formula  space group  method  compression modulus [GPa]
GdBeSi  I41md  r2SCAN  93